{"formula": "Ge4Se5S", "sg": "C2/m, monoclinic", "xc": "MACE-MPA-0 (machine-learned potential)", "remark": "doubtful: it relaxed to a cell whose proportions differ from the given one's by over 8%", "compression modulus [GPa]": 28}
{"formula": "Pb4Sn2S3Te3", "sg": "P3m1", "xc": "PET-OMAD-S (machine-learned potential)", "compression modulus [GPa]": 47}
{"formula": "SrAuSn3", "sg": "I4mm", "xc": "PET-OMat-S (machine-learned potential)", "compression modulus [GPa]": 51}
{"formula": "Pd2KCs3H4", "sg": "Amm2, orthorhombic", "case": "same cell size and shape as Cs3RbPd2H4", "xc": "DFT-PBEsol", "compression modulus [GPa]": 14}
{"formula": "PbY2Si", "sg": "Amm2, orthorhombic", "xc": "DFT (r2SCAN)", "compression modulus [GPa]": 74}
{"formula": "WRhNi2", "sg": "P4/mmm", "case": "on the lattice of TaRhNi2", "xc": "PET-OMat-S (machine-learned potential)", "compression modulus [GPa]": 223}
{"formula": "BiSb3P4Te4", "sg": "P1, triclinic", "xc": "DFT (LDA)", "compression modulus [GPa]": 23}
{"formula": "ZnMg3STeSe2", "sg": "Amm2, orthorhombic", "xc": "DFT (r2SCAN)", "compression modulus [GPa]": 50}
{"formula": "In2BaO4", "sg": "R-3m, rhombohedral", "xc": "HSE06+D3", "compression modulus [GPa]": 99}
{"formula": "NbTi3C3", "sg": "Cmcm, orthorhombic", "xc": "DFT (r2SCAN)", "compression modulus [GPa]": 229}
{"formula": "IrPbBaGe2", "sg": "I4mm, tetragonal", "xc": "DFT-PBEsol", "compression modulus [GPa]": 84}
{"formula": "CaNiGe2", "sg": "Cmcm", "xc": "DFT-PBEsol", "compression modulus [GPa]": 86}
{"formula": "BiCsS2", "sg": "R3m, rhombohedral", "case": "same cell size and shape as CsBiSe2", "xc": "DFT (LDA)", "compression modulus [GPa]": 26}
{"formula": "Sr2Ga2Bi", "sg": "Cmmm", "xc": "MACE-MPA-0 (machine-learned potential)", "compression modulus [GPa]": 32}
{"formula": "FeLuSr2O6", "sg": "Fm-3m, cubic", "xc": "DFT (r2SCAN)", "compression modulus [GPa]": 161}
{"formula": "Sc5PdAl4", "sg": "P4/mmm", "case": "on the lattice of Sc5PdGa4", "xc": "PET-OMat-S (machine-learned potential)", "compression modulus [GPa]": 86}
{"formula": "Ti6RuRh", "sg": "I4/mmm", "case": "on the lattice of Zr6RuRh", "xc": "DFT (r2SCAN)", "compression modulus [GPa]": 44}
{"formula": "In3PtZr4", "sg": "P4/mmm, tetragonal", "xc": "DFT (r2SCAN)", "compression modulus [GPa]": 109}
{"formula": "InK2H5", "sg": "P4/mmm, tetragonal", "xc": "DFT-PBEsol", "compression modulus [GPa]": 18}
{"formula": "NiOs2W", "sg": "P4/mmm, tetragonal", "case": "same cell size and shape as WFe2Ni", "xc": "DFT-PBEsol", "compression modulus [GPa]": 699}
{"formula": "WMo", "sg": "Fd-3m", "xc": "PET-OMat-S (machine-learned potential)", "compression modulus [GPa]": 271}
{"formula": "δ-HfN", "xc": "DFT (r2SCAN)", "compression modulus [GPa]": 292, "lab value": "bulk modulus 306 GPa (rock salt)"}
{"formula": "NbAl3", "sg": "Pm-3m", "xc": "DFT-PBEsol", "compression modulus [GPa]": 130}
{"formula": "FeGaV6", "sg": "Pm-3, cubic", "xc": "MACE-MPA-0 (machine-learned potential)", "compression modulus [GPa]": 130}